1. Cu<sub>2</sub>AlGaO<sub>4</sub> (space group P-3m1), 1 + 1 superlattice: DFT (r2SCAN) highest zone-centre vibration of the computed cell 794.3 cm⁻¹
2. CuPt (space group Pmma): EAM (force field) highest zone-centre vibration of the computed cell 240.5 cm⁻¹
3. stannite Ag<sub>2</sub>CoSnS<sub>4</sub>, +1.6% biaxial strain in the (100) plane: DFT (r2SCAN) highest zone-centre vibration of the computed cell 342.8 cm⁻¹, largest spin moment on one atom 2.378 μB, energy relative to the unstrained cell 1.676 meV/atom, mean in-plane stress, positive in tension 0.741 GPa
4. Ba<sub>8</sub>P<sub>4</sub>SO (space group C2/m): MACE-MPA-0 (machine-learned potential) highest zone-centre vibration of the computed cell 296.9 cm⁻¹
5. BaSrCa<sub>4</sub>P<sub>4</sub> (space group C2/m): DFT (r2SCAN) highest zone-centre vibration of the computed cell 271.1 cm⁻¹, energy of mixing from BaCa2P2 and SrCa2P2 in the P-3m1 structure 6.038 meV/atom
6. CuGaSeS (space group I2<sub>1</sub>2<sub>1</sub>2<sub>1</sub>): PET-MAD-S 1.6 (machine-learned potential) highest zone-centre vibration of the computed cell 323.1 cm⁻¹
7. Hg2At3Br (space group Cm): r²SCAN+D3(BJ) highest zone-centre vibration of the computed cell 208.7 cm⁻¹, energy of mixing from HgAt2 and HgBr2 in the Cmc21 structure 4.161 meV/atom
8. Ba<sub>2</sub>H<sub>2</sub>Br<sub>3</sub>Cl (space group Pm): DFT (r2SCAN) highest zone-centre vibration of the computed cell 4378 cm⁻¹, energy of mixing from BaHBr2 and BaHCl2 in the P2/m structure 6.961 meV/atom
9. InNiSe<sub>2</sub> (space group P-6m2): DFT (r2SCAN) highest zone-centre vibration of the computed cell 188.9 cm⁻¹
10. CaHN (space group Ama2): DFT (r2SCAN) highest zone-centre vibration of the computed cell 3281 cm⁻¹
11. InAuZrCl<sub>6</sub> (space group P3m1): DFT (r2SCAN) highest zone-centre vibration of the computed cell 340.8 cm⁻¹
12. Cd8S7O (space group P3m1): DFT-PBEsol highest zone-centre vibration of the computed cell 390.5 cm⁻¹, energy of mixing from CdS and CdO in the P63mc structure 19.73 meV/atom
13. SrRu<sub>2</sub>P<sub>2</sub> (space group Fmmm): MACE-MPA-0 (machine-learned potential) highest zone-centre vibration of the computed cell 381.4 cm⁻¹
14. RbPbSbBr<sub>4</sub>Cl<sub>2</sub> (space group C2): DFT-PBEsol highest zone-centre vibration of the computed cell 214.6 cm⁻¹, energy of mixing from RbPbSbCl6 and RbPbSbBr6 in the P312 structure -0.688 meV/atom
15. CdMg<sub>4</sub>S<sub>2</sub>Te<sub>3</sub> (space group Cm): DFT (r2SCAN) highest zone-centre vibration of the computed cell 342.9 cm⁻¹
16. CaAuP (space group Cmcm): DFT-PBEsol highest zone-centre vibration of the computed cell 331.2 cm⁻¹